Calculated properties

Formula  Symmetry  Theory  Result
RhSeBr  C2/m  r2SCAN+rVV10  magnitude of the Br quadrupole coupling constant 78.7 MHz; highest zero-field quadrupole resonance frequency of the Br nuclei 40.8 MHz
Ca<sub>2</sub>EuBi<sub>2</sub>  P-3m1  r2SCAN+U  Θ<sub>CW</sub> -5.7 K
HfPd<sub>6</sub>Ge  Cmmm  r2SCAN  mean imaginary dielectric constant ε₂ due to interband transitions at wavelengths of 800 to 2500 nm 30
LaCmCl<sub>6</sub>  P-6  r2SCAN+rVV10 shifted to the HSE06 gap  real part of the refractive index at 589 nm with the electric field perpendicular to c 1.91; c-axis refractive index at 589 nm 1.95
Sr<sub>2</sub>CaZn<sub>2</sub>  P4/mbm  r2SCAN  resistivity × MFP, worst axis 18.1 ×10⁻¹⁶ Ω m²
Ba<sub>5</sub>Ag<sub>3</sub>  I4/mcm  r2SCAN  g(E<sub>F</sub>) 0.76 per eV per atom
Sr<sub>2</sub>Cu<sub>3</sub>Ga<sub>4</sub>Ge  P-4m2  r2SCAN  formation energy -0.35 eV per atom
NiSnSbO<sub>6</sub>  C2/c  r2SCAN+U  C<sub>46</sub> -4.4 GPa
MoNi<sub>6</sub>Cu  P4/mmm  r2SCAN  net spin moment 0.06 μB per atom
Ba3Pt7Al2  R-3m  r2SCAN  Fermi-level DOS including spin-orbit effects 0.40 per eV per atom
YbPt<sub>2</sub>Si<sub>2</sub>  I4/mmm  r2SCAN  ytterbium 5d density of states at the Fermi energy per eV per ytterbium atom 0.59; ytterbium 4f density of states at the Fermi energy per eV per ytterbium atom 1.15; platinum 5d density of states at the Fermi energy per eV per platinum atom 0.52; silicon 3p density of states at the Fermi energy per eV per silicon atom 0.42
ScAu<sub>3</sub>Al<sub>2</sub>  P6<sub>3</sub>/mmc  r2SCAN  imaginary part of the dielectric constant due to interband transitions at 3 eV 13; imaginary part of the dielectric constant due to interband transitions at 5 eV 5.9
MnInGaBr<sub>4</sub>  P2<sub>1</sub>/m  r2SCAN+U+rVV10  V/N 31.6 A^3/atom
Cu8Zn2Al  Immm  r2SCAN  nearest-neighbour Cu–Cu distance 2.48 angstrom; first-neighbor distance r(Cu–Zn) 2.49 angstrom; first-neighbor distance r(Cu–Al) 2.52 angstrom
SrV2(PO4)2·2H2O  C2/m  r2SCAN+U shifted to the HSE06 gap  E<sub>onset</sub> (direct absorption, α = 1/μm) 4.88 eV; calculated energy difference ΔE (absorption onset minus band gap) 0.92 eV; E<sub>onset</sub> (direct absorption, α = 10/μm) 5.40 eV; α<sub>dir</sub>(589 nm) 0.00 per μm; photovoltaic efficiency limit of a 0.5 μm film from direct optical transitions 0.0 %
La<sub>3</sub>Pt<sub>2</sub>Ga<sub>9</sub>  Immm  r2SCAN  imaginary part of the dielectric constant due to interband transitions at 3 eV 14; imaginary part of the dielectric constant due to interband transitions at 5 eV 9.7